Formula	Symmetry	Theory	Lowest optical phonon frequency at Γ (imaginary shown as negative) [cm^-1]
CaNi₂GaSi (calcium nickel gallium silicide)	I4mm	PET-OMat-S (machine-learned potential)	108.0